| Formula | Space group | System | Method | Remark | Result | experiment |
|---|---|---|---|---|---|---|
| Pd2NiAu3Sn6 | C2/m | (100) surface, 10.8 Å film | optB86b-vdW | doubtful: it includes the strain energy of another functional's geometry | surface energy 0.97 J/m2 | - |
| Ti4Ga3 | Cmmm | - | vdW-DF2 | - | density of states within about 0.4 eV of the Fermi level 0.572 states/eV per atom | - |
| Ga4Al3AsSb6 | P1 | neutral vacant gallium site (site 3 of 4), 42-atom cell | AM05 | doubtful: the moment doesn't fit the electron count, so bands are partly filled on this k-mesh | net spin moment of the cell 1.119 μB; largest spin moment on one atom 0.194 μB | - |
| MgAgSn | I4/mmm | (110) surface, 6.8 Å film | DFT-r2SCAN | - | mean distance to the nearest neighbour 2.861 Å; distance between the film's outermost nuclei 4.861 Å; shortest distance between two atoms 2.788 Å | - |
| Ti4Cu3Al | P4mm | Hf substituting for Ti (site 2 of 4), 1 in 16 | DFT-PBEsol | - | density of states within about 0.4 eV of the Fermi level 0.580 states/eV per atom | - |
| ordered Ga0.25Al0.75Sb | Cc | - | DFT-r2SCAN | - | lattice constant a 8.729 Å; lattice constant b 17.44 Å; lattice constant c 7.551 Å | - |
| Ti6In2N | P4/mmm | tin on the titanium site (14-fold site), 16.7% Sn | vdW-DF3-opt2 | - | density of states within about 0.4 eV of the Fermi level 1.091 states/eV per atom | - |
| strontium monofluorophosphate (SrPO3F) | P2_1/c | (001) surface, 3.4 Å film | DFT-PBEsol | - | ionization energy 6.63 eV | - |
| LaN2 | C2/c | - | MACE-MPA-0 (machine-learned potential) | - | volume 15.8 Å³/atom | - |
| Mg3Cd3Se4Te2 | P3m1 | - | DD-r2SCANH | - | computed widest gap near the Fermi level 1.973 eV; computed gap between filled and empty levels 1.973 eV | - |
| ordered Hf0.5Ti0.5N | C2/m | (100) surface, 9.3 Å film | DFT-r2SCAN | - | work function 3.44 eV | - |
| Fe2Co3 | - | film with its surfaces parallel to the (0001) planes, about 10 Å thick ({111} on the underlying cubic axes) | BEEF-vdW | not the ground state | density of states within about 0.2 eV of the Fermi level 1.387 states/eV per atom; spin polarisation near the Fermi level -70.97 %; largest spin moment on one atom 2.552 μB | - |
| NaHgBiF6 | P3 | neutral fluorine self-interstitial, 27-atom cell | DFT-PBEsol | doubtful | computed widest gap near the Fermi level 2.729 eV | - |
| cadmium(II) oxide (CdO) | Pm-3n | (001) surface, 11.4 Å film | DFT-HSE06 | - | computed band gap 1.05 eV | bulk CdO (Fm-3m): optical gap 2.3 eV |
| Rb2MgMnF6 | P4/mmm | neutral Mn interstitial, 30-atom cell | DFT-PBEsol | not the ground state | net spin moment of the cell 18 μB; largest spin moment on one atom 4.306 μB | - |
| Ca2CdAsSb | Cmc2_1 | (100) surface, 4.4 Å film | HSEsol | - | electron affinity 3.12 eV | - |